First-principles data

When MoOF4 adsorbed on a full inhibitor layer of acetylacetone (enol) (bound by Hacac → C5H7O2* + ½ H2; 3.4 per nm²) on clean TiN(100) (surface cell area 1.78 nm², p = 10 Pa) is calculated with transition-state theory on optB88-vdW//r²SCAN+rVV10 (remark: not checked against measurements; each molecule is taken to wait as the bound ion; its electronic state is in doubt; the adsorbed precursor is ionized, so this holds only at about one per cell; with estimated vibrations), the log10 θ<sub>eq</sub> of the intact molecule at 400 °C, neglecting reactions is -0.5.